DFT results

| Compound | Method | Remark | Theoretical electronic gap not counting tail states [eV] |
|---|---|---|---|
| a-Ga12Ge26As16Te12Se34 | hybrid DFT (HSE06) | a learned potential made the glass | 1.690 |